Simulation summary

| compound | symmetry | case | method | remark | result |
|---|---|---|---|---|---|
| Al$_7$Ag$_4$ | P1 | substitutional zinc impurity at the silver site (site 2 of 4), substitution level 1/12 | mBEEF | doubtful: it includes the strain energy of another functional's geometry | substitution energy 0.15 eV |
| Pt$_4$La$_3$Ge$_4$ | Immm | neutral vacant germanium site (5-fold site), 33-site supercell | DFT-PBEsol | - | D(E) averaged from about 0.4 eV below to about 0.4 eV above E$_F$ 0.644 states/eV per atom |
| CdPb$_2$S$_3$ | Immm | - | hybrid DFT (HSE06) | - | calculated widest band gap in the vicinity of the Fermi level 1.186 eV; calculated electronic gap between occupied and empty levels 1.186 eV |
| Al$_3$Co$_3$Si$_4$ | Im$\bar{3}$m | - | DFT-PBEsol | - | D(E) averaged from about 0.4 eV below to about 0.4 eV above E$_F$ 0.290 states/eV per atom |
| MnCrNb$_2$ | P4/mmm | neutral chromium antisite on the niobium site, 32-site supercell | SCAN+rVV10 | - | D(E) averaged from about 0.4 eV below to about 0.4 eV above E$_F$ 0.673 states/eV per atom |
| FeSeO4 | Pmn21 | (100) surface, 11.9 Å film | r2SCAN+rVV10 | not the ground state | surface energy 0.67 J/m^2 |
| Hf$_4$Te$_3$SH$_4$Br$_4$ | R3m | - | HSE06+D3 | - | cell volume per atom 20.2 Å³ per atom |
| Hf3ZrRu4Co16 | P-43m | - | DFT (r2SCAN) | - | calculated energy gap 0.00 eV |
| VTi$_3$C$_2$N$_2$ | P4/mmm | substitutional tungsten impurity at the vanadium site, substitution level 1/4 | DFT (r2SCAN) | - | lattice parameter a 4.235 angstrom; cell parameter along the c axis 4.275 angstrom; average bond length at the dopant site (6 nearest neighbors) 2.143 angstrom; ΔV/V (per-atom volumes) 0.936 % |
| GaPt$_3$Sc$_4$(11$\bar{2}$0) surface | R$\bar{3}$m | t$_{film}$ = 6.9 Å | PET-OMat-S (machine-learned potential) | - | surface energy 1.09 J/m^2 |
| CaCrNiP2 | F222 | - | DFT-PBEsol | - | D(E) averaged from about 0.4 eV below to about 0.4 eV above E$_F$ 0.608 states/eV per atom |
| Ag$_3$Cu$_2$NiIr | Cm | - | hybrid DFT (HSE06) | - | formation enthalpy 0.30 eV/atom |
| ZnRu$_4$Ti$_5$(101) surface | P4/mmm | t$_{film}$ = 9.0 Å | DFT (r2SCAN) | - | WF 3.66 eV |
| Sn$_3$Zn$_3$TaZr$_2$Mg$_3$ | P$\bar{1}$ | - | PET-MAD-S 1.6 (machine-learned potential) | - | isotropic aggregate V$_S$ 2.495 km/s; θ$_D$ from elastic constants 308.9 K |
| WTaS$_4$ | Pmmn | neutral vacant sulfur site (next to 2 Ta and 1 W), supercell size: 24 atoms, reference: pure elements | MS1 | doubtful: it includes the strain energy of another functional's geometry | formation enthalpy 2.84 eV |
| Ca3ZnAl3Ge2 | P31m | - | DFT (r2SCAN) | - | lattice parameter a 7.039 angstrom; cell parameter along the c axis 4.363 angstrom |